Computed values

With r²SCAN, we obtain for As1 C2 Fe4 Se1 (#187) a magnetic moment per atom of 0.81 μB per atom.
Calculations on cadmium mercury zinc sulfide (CdHgZn2S4) (#121) (under uniaxial strain of +2% in the [001] direction, other dimensions fixed) with EV93 yield a computed band gap of 1.53 eV.